First-principles data

Calculations on the band of the antisymmetric C-H stretch of CH3 bonded to C (2 modes per cell) at the reacting site before the step O-Hf(NEtMe)(OH)2* + H2O → O-Hf(OH)3* + HNEtMe (earlier: Hf(NEtMe)4 binds at O-H and loses NEtMe as HNEtMe, then H2O replaces the grafted group's NEtMe with OH, releasing HNEtMe (twice)) on hydroxylated (101) face of α-cristobalite SiO2 with 4.9 OH nm⁻² present as single silanols (cell area 1.6 nm²) with r2SCAN+rVV10 yield a mean bond distance of the stretching bonds of 1.093 Å and a Cartesian force constant of the bonded pair projected onto the bond axis of 29.8 eV/Å².
Calculations on the band of the symmetric N-H stretch of NH2 bonded to Si (2 modes per cell) at the reacting site before the step N-H* + Hf(NMe2)4 → N-Hf(NMe2)3* + HNMe2 on a-Si3N4 with NH2 and NH surface densities of 4.3 and 4.3 nm⁻² (cell area 1.2 nm²) with rev-vdW-DF2 (remark: one small patch, and a learned potential made the glass) yield a mean bond distance of the stretching bonds of 1.022 Å.
With r2SCAN+rVV10, we obtain for the band of the C-H stretch of CH bonded to two C (one mode per cell) at the reacting site before the step C5H5* + H* → CpH (earlier: CpH dissociates at a bond to H) on clean Ru(0001) surface (cell area 1.0 nm²) a mean bond distance of the stretching bonds of 1.095 Å and a Cartesian force constant of the bonded pair projected onto the bond axis of 29.9 eV/Å².